## W$_2$S$_3$Se in No. 8, 2D slab, 3L
hybrid DFT (HSE06) results
remark: doubtful
conduction band minimum below the vacuum level: 3.32 eV

## Ge$_2$SiH, 2D slab, F substituted for the outermost H atoms
DFT-PBEsol results
conduction band minimum below the vacuum level: 6.32 eV